{"formula": "Ba4BiAsO8", "sg": "Cmmm", "case": "in the Ba4BiSbO8 lattice", "xc": "r2SCAN meta-GGA", "mean nearest-neighbor separation [angstrom]": 2.214, "average As-site bond length (6 nearest neighbors) [angstrom]": 1.898}
{"formula": "PdCd", "sg": "Pm-3m", "xc": "HSEsol", "calculated electronic band gap [eV]": 0.00}
{"formula": "Ca2Zn3La", "sg": "P4/mmm", "xc": "DFT (PBEsol)", "B0 [GPa]": 41}
{"formula": "TaNbSi", "sg": "Fmmm", "xc": "PET-OMAD-S (machine-learned potential)", "V/N [A^3/atom]": 15.9}
{"formula": "Cr3N2", "sg": "R-3m", "case": "-2.4% axial strain in the [1-100] direction", "xc": "HSE06 hybrid DFT", "calculated electronic band gap [eV]": 0.00}
{"formula": "BaIn2Ga2", "sg": "I4/mmm", "case": "(110)-plane biaxial strain: +3.6%", "xc": "DFT (PBEsol)", "V/N [A^3/atom]": 26.4}
{"formula": "MoPt2", "sg": "Immm", "case": "-2% axial strain in the [010] direction", "xc": "PBEsol+DMFT", "largest lasting magnetic moment of any d shell in the paramagnetic regime [μ_B]": 0.102, "maximum equal-time d-shell moment [μ_B]": 1.787, "quasiparticle mass renormalization": 1.080}
{"formula": "Cu3PtGa4", "sg": "P4/mmm", "case": "on the lattice of Ir3PtGa4", "xc": "HSE06 hybrid DFT", "D(E) averaged from about 0.2 eV below to about 0.2 eV above EF [states/eV per atom]": 0.251}
{"formula": "Ag2TiSeTe2", "sg": "Cmc21", "case": "on the lattice of Ag2SnSeTe2", "xc": "HSE06 hybrid DFT", "calculated electronic band gap [eV]": 1.02}
{"formula": "WVGe2Si2", "sg": "Amm2", "xc": "PET-OMat-S (machine-learned potential)", "B0 [GPa]": 167}
{"formula": "SiO2", "sg": "C2", "case": "-2.4% biaxial strain in the (010) plane, other dimensions held", "xc": "SevenNet-0+D3(BJ) (machine-learned potential)", "lowest zone-center optical phonon frequency (negative if imaginary) [cm^-1]": 34.25}
{"formula": "BeHgMg2S4", "sg": "R3m", "xc": "r2SCAN+D4", "average high-frequency dielectric constant": 4.898, "mean long-wavelength refractive index": 2.213}
{"formula": "CaP2", "sg": "P21/m", "xc": "AM05", "remark": "doubtful: it includes the strain energy of another functional's geometry", "enthalpy of formation [eV/atom]": -0.76}
{"formula": "V3Cu", "sg": "Cmmm", "case": "at 20 GPa", "xc": "PET-OMat-S (machine-learned potential)", "V/N [A^3/atom]": 11.8}
{"formula": "NaBeP", "sg": "P-6m2", "xc": "DFT (PBEsol)", "B0 [GPa]": 53}
{"formula": "HfZr3Ga4", "sg": "Cm", "xc": "HSE06 hybrid DFT", "D(E) averaged from about 0.2 eV below to about 0.2 eV above EF [states/eV per atom]": 0.461}
{"formula": "Pd9AlIn2", "sg": "Immm", "case": "+0.8% biaxial strain in the (001) plane", "xc": "DFT (PBEsol)", "calculated electronic band gap [eV]": 0.00}
{"formula": "MgCd3Se3S", "sg": "R3m", "xc": "DFT-LDA", "V/N [A^3/atom]": 25.8}
{"formula": "Mn6AlGaN2", "sg": "Fm-3m", "xc": "HSE06 hybrid DFT", "remark": "doubtful", "lowest zone-center optical phonon frequency (negative if imaginary) [cm^-1]": 94.80}
{"formula": "YAlN2", "sg": "P3m1", "case": "-1.5% uniaxial strain along [1-100]", "xc": "DD-RSH-CAM", "calculated direct gap Eg,dir [eV]": 3.896}
{"formula": "In2CrN3", "sg": "C2/m", "xc": "r2SCAN meta-GGA", "calculated electronic band gap [eV]": 0.84}
{"formula": "ZrTa2W3", "sg": "P2/m", "xc": "r2SCAN+SOC", "D(E) averaged from about 0.2 eV below to about 0.2 eV above EF [states/eV per atom]": 0.971}
{"formula": "magnesium oxide", "case": "+0.75% axial strain in the [111] direction", "xc": "WC", "elastic strain energy [meV/atom]": 0.533, "tension-positive uniaxial stress [GPa]": 2.478}
{"formula": "InAl4P5", "sg": "Imm2", "xc": "r2SCAN+D3(BJ)", "average high-frequency dielectric constant": 7.726, "mean long-wavelength refractive index": 2.780}
{"formula": "Ba2CaMgZn2Se6", "sg": "C2/m", "xc": "PET-OMat-S (machine-learned potential)", "Hill shear modulus [GPa]": 18.01, "aggregate Young's modulus Y (VRH) [GPa]": 45.36, "highest zone-center phonon frequency of the computed cell [cm^-1]": 238.4, "isotropic Poisson ratio (VRH)": 0.259, "polycrystalline longitudinal sound velocity [km s⁻¹]": 3.403, "transverse elastic wave velocity in the polycrystal [km s⁻¹]": 1.940}
{"formula": "rhombohedral germanium telluride", "case": "+0.5% axial strain in the [1-100] direction", "xc": "WC", "remark": "doubtful: the k-points may have missed a band edge, or a crossing of bands", "calculated electronic band gap [eV]": 0.42, "observed": "unstrained GeTe (R3m): optical gap 0.8 eV (crystalline, approximate absorption edge, probably Burstein-shifted above the true gap)"}
{"formula": "Cu2ZnI3Cl", "sg": "Cm", "xc": "DD-r2SCANH+SOC", "calculated electronic band gap [eV]": 3.30}
{"formula": "AgCuCdSiSe4", "sg": "I-4", "case": "+1.2% axial strain in the [110] direction", "xc": "DFT (PBEsol)", "remark": "without LO-TO splitting", "highest optical phonon frequency at Γ [cm^-1]": 391}
{"formula": "CsAuCdSe2", "sg": "Cmme", "xc": "r2SCAN meta-GGA", "unit-cell edge length a [angstrom]": 6.778, "unit-cell edge length b [angstrom]": 14.41, "lattice parameter c [angstrom]": 6.439, "density [g/cc]": 6.338, "mean nearest-neighbor separation [angstrom]": 2.747, "mean interatomic distance between gold and its 2 nearest neighbouring atoms [angstrom]": 2.436}
{"formula": "LiHfRhPb", "sg": "F-43m", "xc": "DFT (PBEsol)", "c44 [GPa]": 80.54, "isotropic Poisson ratio (VRH)": 0.303, "polycrystalline longitudinal sound velocity [km s⁻¹]": 4.139, "transverse elastic wave velocity in the polycrystal [km s⁻¹]": 2.200, "Debye temperature from elastic constants [K]": 285.7}
{"formula": "Ir3Te8", "sg": "R-3", "xc": "PET-OMAD-S (machine-learned potential)", "Hill shear modulus [GPa]": 51.24, "aggregate Young's modulus Y (VRH) [GPa]": 126.6, "c11 [GPa]": 143.0, "c12 [GPa]": 45.69, "c13 [GPa]": 51.59, "c33 [GPa]": 134.2}
{"formula": "WRu4Al3", "sg": "I4/mmm", "case": "-2.25% axial strain in the [100] direction", "xc": "MACE-MPA-0 (machine-learned potential)", "lowest zone-center optical phonon frequency (negative if imaginary) [cm^-1]": 115.5}